Cu₂PdLa₅ [I4/mcm, no. 140] by r²SCAN -> Cu 3d PDOS per atom integrated over occupied states 9.7, Cu 3d-band center vs. E_F (occupied states) -3.18 eV
PtMn₂Ba₄O₁₀ [Cmce, no. 64] by r2SCAN+U shifted to the HSE06 gap -> refractive index along the a axis at 589 nm 2.24, index of refraction along b at a wavelength of 589 nm 2.32, refractive index for 589 nm light polarised parallel to the c-axis 2.32
double perovskite OsInCa₂O₆ by r²SCAN -> average net Bader charge per Ca atom 1.60 e, average net Bader charge per In atom 1.98 e, average net Bader charge per Os atom 2.34 e, average net Bader charge per O atom -1.25 e
MnMg₂BiO₆ [Cmcm, no. 63] by r2SCAN+U -> average net Bader charge per Bi atom 1.90 e, average net Bader charge per Mg atom 1.76 e, average net Bader charge per Mn atom 2.00 e, average net Bader charge per O atom -1.24 e
Ti₃Zr₂S₂ [C2/m, no. 12] by r²SCAN -> plasma frequency 2.72 eV, root mean square (RMS) electron velocity on the Fermi surface 2.91 ×10⁵ m/s, interconnect figure of merit ρλ 20.8 ×10⁻¹⁶ Ω m², minimum plasma frequency 2.38 eV, largest principal plasma frequency 3.21 eV, ρλ product along the best axis 15.3 ×10⁻¹⁶ Ω m²
SnAgH₂F₈ [P-1, no. 2] by r2SCAN+rVV10 -> hole effective mass m_h* at 6° from [010] 19 m0
MnEuFrSe₃ [Cmcm, no. 63] by r2SCAN+rVV10 -> Fermi-level DOS projected onto Eu 5d orbitals (per eV per Eu atom) 0.056, Fermi-level DOS projected onto Eu 4f orbitals (per eV per Eu atom) 1.89, Fermi-level DOS projected onto Mn 3d orbitals (per eV per Mn atom) 0.24, Fermi-level DOS projected onto Se 4p orbitals (per eV per Se atom) 0.44
ZnBa₂SbO₆ [Fm-3m, no. 225] by r²SCAN -> closest Sb–O contact distance 1.99 Å, closest Zn–O contact distance 2.11 Å, closest Ba–O contact distance 2.90 Å
CdAg₅Cl₁₂ [P-1, no. 2] by r2SCAN+rVV10 -> average net Bader charge per Ag atom 0.84 e, average net Bader charge per Cd atom 1.21 e, average net Bader charge per Cl atom -0.45 e
PdPbLi₄O₆ [C2, no. 5] by r²SCAN -> pressure coefficient of the band gap dE_g/dP -7.8 meV/GPa, calculated ∂E_g/∂(ln V) 0.69 eV, calculated slope of the minimum direct gap vs. ln(V/V_0) -0.26 eV, bulk modulus 87.7 GPa
LaHfAuAs3 [P21/m] by r²SCAN -> average interband ε₂ between 800 and 2500 nm 17
Bi₂SF₄ [P4₂/mnm, no. 136] by r2SCAN + SOC -> VB spin splitting 0.00 meV, coefficient α of the SOC-induced valence-band spin splitting 0.00 eV Å, spin splitting Δ_CB 0.00 meV, coefficient α of the linear-in-k spin splitting in the conduction band 0.00 eV Å
In₃ZnY₈ [P6₃mc, no. 186] by r²SCAN -> average net Bader charge per Y atom 1.22 e, average net Bader charge per Zn atom -2.46 e, average net Bader charge per In atom -2.45 e
Mn₅Te₈ [C2/m, no. 12] by r2SCAN+rVV10 -> average net Bader charge per Mn atom 0.92 e, average net Bader charge per Te atom -0.57 e
CuPt₂Ba₆Br₃ [C2/m, no. 12] by r2SCAN+rVV10 -> Fermi-level DOS projected onto Ba 5d orbitals (per eV per Ba atom) 0.95, Fermi-level DOS projected onto Pt 5d orbitals (per eV per Pt atom) 0.053, Fermi-level DOS projected onto Cu 3d orbitals (per eV per Cu atom) 0.020, Fermi-level DOS projected onto Br 4p orbitals (per eV per Br atom) 0.084
ZnCu₄NiMg₂ [P4/mmm, no. 123] by r²SCAN -> atomic volume 13 Å³ per atom